DFT results

* c-Si, interstitial Li atom, charge +1, Td symmetry: HSE06 at r²SCAN's lattice Li–Si separation averaged over 4 neighbours of the defect's lithium atom (64-site supercell, single-k-point sampling) 2.437 Å